First-principles data

Within rev-vdW-DF2, Ru(CH3)* → Ru* + CH3* on the Ru(0001) surface (remark: this method missed its lab check) is found to have an activation barrier from the adsorbed reactant of 0.56 eV.
the Zr–La pair (neutral atoms, isolated) (state: lowest found, energy reference: free atoms) was studied in scalar-relativistic r2SCAN (remark: not checked against measurements; r2SCAN's free Zr atom has a configuration that isn't the lowest in CCSD(T); r2SCAN's free La atom has a configuration that isn't the lowest in CCSD(T)), where its interaction energy (1.1 Å apart) equals 174.0 eV, its interaction energy (1.2 Å apart) equals 115.2 eV, its interaction energy (1.3 Å apart) equals 76.29 eV, its interaction energy (1.4 Å apart) equals 49.55 eV, its interaction energy (1.5 Å apart) equals 31.79 eV and its interaction energy (1.6 Å apart) equals 19.76 eV.
the gas-phase dissociation GaH(OiPr)⁺ → Ga(OiPr) + H⁺ was studied in ωB97M-V//ωB97X-D3(BJ) (remark: not checked against measurements), where its dissociation energy at 0 K equals 7.67 eV.
When AlN (P63mc) is measured, the defect level above the valence band is 3 eV (for Fe, acceptor, (-/0), Al site, photoluminescence excitation spectroscopy). Within r2SCAN with HSE06 band edges, Fe at the Al position (Fe_{Al}) in wurtzite aluminum nitride (P63mc, no. 186) (remark: less sure for a partly filled d or f shell; the host's gap may be too narrow; this method missed its lab check) is found to have a transition level above valence band (+2/+1) of 0.33 eV, a transition level below conduction band (+2/+1) of 5.27 eV, a transition level above valence band (+1/0) of 0.97 eV, a transition level below conduction band (+1/0) of 4.63 eV, a transition level above valence band (0/-1) of 3.72 eV and a transition level below conduction band (0/-1) of 1.88 eV.
Within r2SCAN, an O atom (bonded to 2 In and 2 Zn; 3.80 Å from the defect) at an O vacancy (charge 0; the missing O was bonded to 3 In; nearest metals In at 1.7 Å, In at 2.1 Å, In at 2.4 Å, Ga at 2.9 Å and Ga at 3.5 Å) in amorphous InGaZnO4 generated with a cooling rate of 3 K/ps (remark: not checked against measurements; a learned potential made the glass; with the core hole its sign may differ) is found to have an initial-state O 1s binding-energy shift (relative to its element's mean in the defect-free film) of 0.64 eV and an initial-state O 1s binding-energy shift (relative to the same atom without the defect) of 0.27 eV.
wurtzite AlN with In on 16.7% of the cation sites ((0001) film at -2% biaxial strain, one quasi-random Al40In8N48 cell, single domain) was studied in PBEsol (remark: not checked against measurements), where its piezoelectric constant e33 equals 1.08 C/m², its piezoelectric constant e31 equals -0.73 C/m², its piezoelectric constant e15 equals -0.51 C/m² and its piezoelectric constant e31,f of a clamped film equals -1.03 C/m².
Within r2SCAN-D4//ωB97X-D3(BJ), a gas-phase ligand-exchange intermediate (reactants WF6 + Al(CH3)2Cl, products WClF5 + Al(CH3)2F) (2S+1 = 1, both reactant-side and product-side bonds present) (remark: not checked against measurements) is found to have an enthalpy at 298 K relative to the separated reactants of -25.3 kJ/mol.
Mo at the Dy position (Mo_{Dy}) in C-type dysprosia (site 8a, first coordination shell 6 × O, average site–O distance 2.28 Å) was studied in r2SCAN with HSE06 band edges (remark: a charge may not be stable), where its lowest stable charge equals -1 e.
Within TASK on r2SCAN geometries, F-43m SiGe with [Sb_Ge] = 1.5×10²¹ cm⁻³ (6.25% of Ge sites) (non-SOC calculation, ordered alloy host at its undoped r2SCAN lattice constants, periodic neutral impurity array) (remark: the same calculation in HSE06 missed its lab check; the sampled k-points may miss some valleys) is found to have a Fermi level above the valence band edge of 1.423 eV, an optical effective mass of the electrons of 0.380 m_e and a unscreened plasma energy of 2.31 eV.
Within r2SCAN, an La atom inserted into amorphous SiO2 (defect charge +3, E_F at mid-gap, mean over cells (lowest-energy site in each)) (remark: not checked against measurements; a learned potential made the glass) is found to have a solution energy (against bulk La) of -0.10 eV and a solution energy (against a free La atom) of -4.03 eV.
Al/Rh-terminated RhAl(110) with adsorbed CH3Cl was studied in rev-vdW-DF2 (remark: this method missed its lab check), where its adsorption energy (negative if bound) equals -0.48 eV and its formation energy (against CH4(g), HCl(g) and H2(g)) equals 0.37 eV.
Within HSE06 ΔSCF on r2SCAN geometries, an In atom (neighbours O at 2.07, 2.08, 2.13, 2.15 and 2.15 Å; nearest metal In at 3.16 Å) in amorphous InGaZnO_x (In/Ga/Zn molar ratio 3/1/1) (quenched sample no. 4, free of defects) (remark: not checked against measurements; a learned potential made the glass) is found to have a core-level In 3d binding-energy shift (relative to its element's mean in the defect-free film) of 0.39 eV.
An ordered monolayer of the thiol C2H6S (R-SH → RS* + ½ H2, R = ethyl) on bare (111)-oriented gold surface (1-molecule cell, 4.58 molecules/nm²) was studied in optB88-vdW on rev-vdW-DF2 geometries (remark: not checked against measurements; without the metal adatoms that real thiolates bind; without the herringbone reconstruction), where its reaction energy per molecule (from the uncoated surface and the gas, negative if favourable) equals -0.70 eV.
Within transition-state theory on ωB97M-V//r2SCAN+rVV10 (no better than guessing on published processes), the initial uptake of tricarbonyl(trimethylenemethane)ruthenium after the inhibitor (dimethylamino)trimethylsilane (100 Pa; a layer with a one-molecule gap in each cell wherever it stays) on H/Si(100)-(2×1) (1 H per dimer atom) vs a-SiO2 (OH density 4.1 nm⁻²) (precursor gas at 10 Pa) (remark: r2SCAN+rVV10 missed its lab check on sticking probabilities; first steps on ideal surfaces, not a film's selectivity; one patch of a glass that a learned potential made; the reference surface relaxed to a lower form; the slab has a lower form; this approach missed its lab check on selectivity; uptake on H-terminated Si is rough; uptake on SiO2 is rough) is found to have a log10 of the uptake rate on H-terminated Si over that on SiO2 (150 °C) of -0.2 and a log10 of the uptake rate on H-terminated Si over that on SiO2 (250 °C) of 1.3.
Ru6 cluster adsorbed on clean ZrN(100) (putative global minimum, unreacted with the surface) was studied in r2SCAN+rVV10 (remark: this method missed its lab check), where its binding energy per atom against isolated adatoms (positive if bound) equals 0.67 eV, its energy to detach one atom as an isolated adatom equals 0.47 eV, its energy per atom relative to the bulk metal equals 1.47 eV, its binding energy per atom against free atoms (positive if bound) equals 5.20 eV, its energy to split into adsorbed clusters of 4 and 2 atoms equals 1.42 eV and its energy to split into adsorbed clusters of 3 and 3 atoms equals 1.21 eV.
Within transition-state theory on optB88-vdW//r2SCAN+rVV10, the reaction [C5H4N]* + HfCl4 → Cl* + [C5H4N]HfCl3* at a full inhibitor layer of pyridine (bound by pyridine → C5H4N* + ½ H2; 4.6 per nm²) on Mo (110), bare (lateral cell area 1.54 nm², under 10 Pa of gas) (remark: not checked against measurements; the product can fall back, so it assumes a further step that takes 1 s; with estimated vibrations) is found to have a log10 of the net rate per site in s⁻¹, ignoring competing reactions (150 °C) of -12.7, a log10 of the net rate per site in s⁻¹, ignoring competing reactions (250 °C) of -12.8 and a log10 of the net rate per site in s⁻¹, ignoring competing reactions (350 °C) of -12.8.
β-Ga2O3 (C2/m) (octahedral Ga site) was studied in PBEsol, where its distance from Ga to O (the 3 nearest O) equals 1.95 Å, its stretching force constant between Ga and O (the 3 nearest O) equals 5.7 eV/Å², its distance from Ga to O (the 4th nearest O) equals 2.02 Å, its stretching force constant between Ga and O (the 4th nearest O) equals 3.2 eV/Å², its distance from Ga to O (the 5th to 6th nearest O) equals 2.08 Å and its stretching force constant between Ga and O (the 5th to 6th nearest O) equals 1.2 eV/Å².
polar orthorhombic (Pca21) HfO2 with Sc on 6.25% of the cation sites and Nb on 6.25% of the cation sites (stress-free, one quasi-random Hf28Sc2Nb2O64 cell) was studied in PBEsol (remark: not checked against measurements), where its mean optical permittivity equals 5.28.
a 3-atom Rh cluster on bare InP(110) (lowest form found, including any reaction with the surface) was studied in r2SCAN+rVV10 (remark: an atom lies within the surface; it reacts with the surface, and a lower structure may well be missing), where its shortest Rh-Rh distance within the cluster equals 2.76 Å, its shortest distance to a surface P atom equals 2.21 Å, its net Bader charge on the cluster equals -0.81 e, its net Hirshfeld spin moment on the cluster equals 0.5 μB and its adhesion energy against the free cluster frozen in this shape (positive if bound) equals 12.67 eV.
an Ag_5 cluster adsorbed on the α-cristobalite SiO2(101) surface at a coverage of 4.9 single silanols/nm² (putative global minimum, unreacted with the surface) was studied in PBEsol (remark: the same calculation in r2SCAN+rVV10 missed its lab check; may include a change of the surface itself; the flat form isn't level), where its energy to detach one atom as an isolated adatom equals 1.66 eV.
gaseous V(SH)3⁺ (doublet, cation of: tris(sulfanyl)vanadium) was studied in ωB97X-D3(BJ), where its Hirshfeld charge on the V atom equals 0.50 e, its least positive Hirshfeld charge on one sulfanyl ligand equals 0.16 e, its most positive Hirshfeld charge on one sulfanyl ligand equals 0.18 e, its Hirshfeld spin population on the V atom equals 1.28, its lowest Hirshfeld spin population on one sulfanyl ligand equals -0.12 and its highest Hirshfeld spin population on one sulfanyl ligand equals -0.04.
Within r2SCAN, an isolated [001] nanowire with a diameter of 0.83 nm, made of copper dialuminide (CuAl2) (I4/mcm, no. 140) (longitudinal transport at 300 K, one 18-atom Al12Cu6 unit per period, from projections onto atom-centered spheres) is found to have a share of the ballistic conductance (on the undercoordinated atoms) of 77.0 %.
Within r2SCAN+rVV10, non-polar orthorhombic (Pbcn) HfO2 with Y on 12.5% of the cation sites and F on 6.25% of the anion sites (stress-free, one quasi-random Hf28Y4O60F4 cell) is found to have a mean Bader charge of Y of 2.29 e, a mean Bader charge of Hf of 2.73 e, a mean Bader charge of O of -1.37 e and a mean Bader charge of F of -0.82 e.
the gas-phase dissociation ZnMe(O2CH) → ZnMe + O2CH was studied in r2SCAN-D4//ωB97X-D3(BJ) (remark: not checked against measurements), where its bond dissociation energy at 0 K equals 4.32 eV.